HfTa<sub>2</sub>Nb<sub>5</sub>N<sub>8</sub> [P1, no. 1], neutral vacancy on the N sublattice (VN) (site 1 of 8), 32-atom simulation cell by r²SCAN => average outward breathing displacement of the defect's nearest neighbours -0.007 Å, displacement d<sub>max</sub> of the most displaced host atom 0.042 Å
FeBi<sub>2</sub>F<sub>8</sub> [C2/m, no. 12], (010)-oriented surface, thickness t = 3.7 Å by HISS => maximum site-projected spin moment 3.567 μ_B